With HSE06 ΔSCF on r²SCAN+rVV10 geometries, we obtain for an N atom (in C6H16NSi; bonded to 2 C and Si, and to Ga of the surface) of reacted SiH3(NiPr2) (split into C6H16NSi (on Ga and O) and H (on Zn)) on InGaZnO4 (amorphous, bare surface) (surface coverage 0.86 nm⁻²) (remark: not checked against measurements; one small patch, and a learned potential made the glass; other products may be lower) a N 1s binding energy shift relative to N bonded to 2 C and Si in gas-phase SiH3(NiPr2) of 2.14 eV.
With r²SCAN-D4//ωB97X-D3(BJ), we obtain for the gas-phase dissociative ionization e⁻ + NHMe → CH3 + NH⁺ + 2 e⁻ (parent molecule: methylaminyl radical) (remark: not checked against measurements; a ground state's spin is unsure) a thermochemical threshold E_th(0 K) of 16.85 eV.
With PBE0-D3(BJ), we obtain for the gas-phase reaction Zr(OH) → Zr + OH a length of the Zr-O bond to the dissociating ligand before dissociation of 1.857 Å, a total bond order to the leaving ligand (Wiberg-Mayer analysis) of 1.32, a relaxed force constant (1/compliance constant) of the scissile bond of 471 N/m, a net charge on the dissociating ligand in the undissociated reactant from Bader analysis of -0.65 e and an unrelaxed electronic dissociation energy of 511 kJ mol⁻¹.
With r²SCAN+rVV10, we obtain for the reaction Hf(NMe2)4 → C8H23HfN4* + H* (by C-H scission; Hf(NMe2)4 = tetrakis(dimethylamido)hafnium) at a full inhibitor layer of butanal (bound by butanal → C4H7O* + ½ H2; 4.0 per nm²) on clean (110) facet of W (1.48 nm² supercell) (remark: not checked against measurements; an unconfirmed saddle) an E_TS − E(separated reactants) of 0.70 eV, a surface reaction barrier starting from the adsorbed state of 1.41 eV and a shift of the transition-state energy by the inhibitor, inhibited less uninhibited surface, each at its best site of 4.31 eV.
Calculations on the Si-N pair (Si_{Zr}–N_{O}) in monoclinic ZrO2 [P21/c] (charge +3, at a 3-fold site of O, C1 symmetry, local vibrational mode: the only one) with PBEsol at r²SCAN's lattice (remark: its lab check passed, but had no case like this) yield a harmonic vibrational frequency of 997 cm⁻¹.
Calculations on the vacancy-P pair (V_{O}–P_{Si}) in α-quartz SiO2 (total magnetic moment 1 μB for q = 0 and 0 μB for q = -1, metastable configuration at q = -1) with DD-r²SCAN (remark: such values missed their lab check) yield a photon energy of vertical emission on electron capture at charge 0, if radiative of 0.91 eV, a vertical electron photoionization energy of the defect in charge state -1 of 3.92 eV, a vertical emission energy for radiative capture of a hole by the defect in charge state -1 of 6.66 eV and a vertical hole photoionization energy of the defect in charge state 0 of 9.67 eV.
Calculations on SiBr4 on Ru(0001) precovered with 0.25 ML O in hcp sites, (2×2) cell (intact molecule, surface coverage 0.99 nm^-2) with r²SCAN+rVV10 (remark: at best metastable, as a reacted form is lower in r2SCAN+rVV10) yield a minimum Br-Ru distance between adsorbate Br and surface Ru of 2.78 Å, a minimum Si-O distance between adsorbate Si and surface O of 1.67 Å and a largest-magnitude change in Br-Si bond length on adsorption (signed) of 0.239 Å.
Calculations on the reaction C6H6N* + H2 → aniline + H* at a full inhibitor layer of aniline (bound by aniline + OH* → C6H6N* + H2O; 3.9 per nm²) on a-Ta2O5 with a surface OH coverage of 4.7 per nm² (1.27 nm² supercell, gas pressure 10 Pa) with transition-state theory on r²SCAN+rVV10 (remark: this method missed its lab check on layers' densities and losses; one patch of a glass that a learned potential made; the loss may only thin the layer; the slab has a lower form) yield a log10(net TOF / s⁻¹) at 150 °C, without competing reactions of -12.1, a log10(net TOF / s⁻¹) at 250 °C, without competing reactions of -9.3, a log10(net TOF / s⁻¹) at 350 °C, without competing reactions of -7.4 and a log10(net TOF / s⁻¹) at 450 °C, without competing reactions of -6.0.
With HSE06 ΔSCF on r²SCAN+rVV10 geometries, we obtain for a surface O atom (bonded to 2 Hf, and to Hf of the adsorbate; 0.7 Å below the adsorbate-free surface's top heavy atom) beside the adsorbed product of the step (O)2Hf(NEtMe)2* + H2O → (O)2Hf(NEtMe)(OH)* + HNEtMe (earlier: Hf(NEtMe)4 binds at O-H and loses NEtMe as HNEtMe, then the grafted group loses NEtMe as HNEtMe to another O-H) on hydroxylated monoclinic HfO2(-111), with 2.3 terminal OH and 2.3 bridging OH per nm² (coverage 0.76 per nm²) (remark: its lab check passed, but had no case like this; the product may have lower forms) an O 1s BE (vs. E_vac of the adsorbate-free surface, one-point calibration to experiment) of 535.14 eV and a XPS chemical shift of O 1s from the substrate component of -0.05 eV.
Calculations on the band of the rock of CH3 bonded to Si (mixed with the antisymmetric Si-C stretch of CH3 bonded to Si; the 2nd highest in wavenumber of 3 such; 2 modes per cell) at the reacting site after the step Si-H* + SiMe3(NMe2) → Si-SiMe3* + HNMe2 on (2×1)-reconstructed Si0.5Ge0.5(100) surface with each dimer atom capped by a single H (cell area 1.2 nm²) with PBEsol (remark: not checked against measurements; one random arrangement of the alloy; the product may have lower forms; rough, from few k-points) yield an in-plane IR intensity per cell (x + y) of 12 km/mol.
With r²SCAN ΔSCF on r²SCAN+rVV10 geometries, we obtain for an O atom (bonded to H and C; donating an H bond to F) of intact adsorbed acetic acid on amorphous Al2O3 with 7.2 F atoms/nm² (surface coverage 0.90 nm⁻²) (remark: its lab check passed, but had no case like this; one small patch, and a learned potential made the glass; the surface is metastable, as it has a lower form) an O 1s BE (vs. E_vac of the adsorbate-free surface, one-point calibration to experiment) of 541.16 eV, a XPS chemical shift of O 1s from the substrate component of 3.44 eV, an initial-state contribution to the O 1s core-level shift relative to the substrate peak of 2.36 eV and an O 1s core-level shift from the substrate line (final-state part only) of 1.08 eV.
Calculations on the gas-phase reaction BH2(NH2) → BH + NH3 with ωB97M(2)//PBE0-D3(BJ) (remark: not checked against measurements) yield a molar enthalpy of reaction, Δ_rH_m, at 298 K of 497.2 kJ mol⁻¹.
With r²SCAN+rVV10, we obtain for a metal-ferroelectric-metal stack of (001)-oriented Pca2_1 ZrO2 and Co-terminated CoSi2(001) at zero bias (thickness = 8 cation planes, misfit strain applied to the fluorite-type CoSi2 electrodes, abrupt interfaces and a single domain assumed, polarization w.r.t. nonpolar cubic fluorite) (remark: the same calculation in HSE06 missed its lab check) a conduction-band offset from the electrode Fermi level (P away from the interface) of 1.45 eV, a Schottky barrier for electrons Φ_Bn (P toward the contact) of 2.56 eV, a depth of the valence-band maximum below the electrode Fermi level (P away from the interface) of 2.98 eV and a p-type Schottky barrier with polarisation pointing towards the interface of 1.87 eV.
With r²SCAN on HSE06 geometries, we obtain for the vacancy-Cu pair (V_{Zn}–Cu_{Zn}) in wurtzite ZnO (charge 0, spin 3/2, about C1 symmetry, nucleus: Zn with 4 O at 1.94 to 2.00 Å, 5.63 Å from the atom with the most spin) (remark: another electronic state than HSE06's; sensitive to the k-mesh) a zinc-67 nuclear quadrupole coupling constant (NQCC) of 13.9 MHz and a spin density integrated over the atom's Voronoi cell of 0.009 electrons.
With PBEsol + non-self-consistent spin-orbit coupling on rescaled r²SCAN geometries, we obtain for a free-standing 1.3 nm thick (0001) film of TaN [P-6m2] (thickness 9 atomic layers, two Ta-terminated surfaces, T = 300 K, I ∥ [1-100]) (remark: not checked against measurements; functionals differ widely on its moments) a ballistic Landauer conductance per unit width at μ − E_F = -0.2 eV of 9.81 G₀/nm, a ballistic Landauer conductance per unit width at μ − E_F = -0.1 eV of 8.80 G₀/nm, a ballistic Landauer conductance per unit width at μ − E_F = +0.1 eV of 6.90 G₀/nm and a ballistic Landauer conductance per unit width at μ − E_F = +0.2 eV of 5.64 G₀/nm.
With r²SCAN ΔSCF on r²SCAN+rVV10 geometries, we obtain for an O atom (bonded to C and Si, and to Ir of the surface) of intact adsorbed SiMe3(OMe) on uncovered (111) face of iridium (surface coverage 0.98 nm⁻²) (remark: not checked against measurements) a core-level O 1s binding-energy shift (relative to O bonded to C and Si in gaseous SiMe3(OMe), after adding the adsorbate-free surface's work function) of -0.12 eV, an initial-state part of the O 1s shift (relative to O bonded to C and Si in gaseous SiMe3(OMe), after adding the adsorbate-free surface's work function) of 2.53 eV and a final-state (screening) part of the O 1s shift (relative to O bonded to C and Si in gaseous SiMe3(OMe), after adding the adsorbate-free surface's work function) of -2.65 eV.